When tetragonal WOSe2 in #125 is calculated with r²SCAN+rVV10, the E_f is -0.74 eV/atom.
When Ra2Ca(O2)3 in C2/c is calculated with r²SCAN+rVV10, the E_f is -2.05 eV/atom.
We ran r2SCAN on ZnBe2O3 in Cc and found that its incompressibility is 193 GPa.
We ran HSE06+D3 on orthorhombic mercuric sulfate in #31 and found that its total magnetic moment per atom is 0.00 μ_B/atom.